Computed values

We ran r2SCAN molecular dynamics on one impact of a neutral 25 eV Ar atom on bare Cu(110) (incident along the normal, on a line that passes 1.25 Å from Cu at the top and 1.01 Å from Cu 1.1 Å below the top, slab at 0 K) (remark: one trajectory, not a mean) and found that its E_kin(reflected Ar) is 3.19 eV, its fraction of incident energy retained by the reflected Ar is 12.7 %, its angle of emergence of the backscattered Ar from the normal is 10 ° and its angular deflection of the scattered argon from its initial direction is 170 °.